Computed values

| formula | space group | theory | density [g/cm³] | decomposition energy ΔE$_{d}$ (compound minus competing phases) [meV atom⁻¹] |
|---|---|---|---|---|
| Si$_{5}$S$_{2}$ | P-4m2 | r²SCAN+D4 | 2.31 | 155 |